Calculated properties

RPBE on r²SCAN geometries run on trigonal ditungsten carbide in P-31m, #162, Ta in solid solution, rich limits from the elemental reference phases or the onset of spontaneous vacancy formation, neglecting secondary compound phases (remark: the same calculation in r2SCAN missed its lab check) finished: equilibrium activation energy Q for diffusion via W vacancies in the W-rich limit, measured from its lowest-energy site = 4.39 eV, equilibrium activation energy for diffusion by the W vacancy mechanism, relative to its most stable site (C-rich limit) = 4.34 eV
PBEsol on r²SCAN geometries run on tetragonal tungsten disilicide in I4/mmm, #139, Zr in solid solution, rich limits from the elemental reference phases or the onset of spontaneous vacancy formation, neglecting secondary compound phases (remark: the same calculation in r2SCAN missed its lab check; may not be converged with the cell's size; this route is in doubt) finished: equilibrium activation energy Q for diffusion via W vacancies in the W-rich limit, measured from its lowest-energy site = 9.85 eV, equilibrium activation energy for diffusion by the W vacancy mechanism, relative to its most stable site (Si-rich limit) = 8.51 eV